DFT results

Within r2SCAN, an O atom (bonded to 3 Ga; 3.85 Å from the defect) at interstitial H (charge -1; as a hydroxyl; nearest metals Ga at 2.4 Å, Ga at 2.5 Å, Ga at 2.5 Å, Ga at 2.6 Å and Zn at 2.6 Å) in amorphous Ga-Zn oxide (Ga:Zn = 5:1) (remark: such values missed their lab check; a learned potential made the glass; metals trap two of the electrons; includes a lasting rearrangement of the glass) is found to have a ¹⁷O C_Q of 5.91 MHz and an electric-field-gradient (EFG) asymmetry η of 0.39.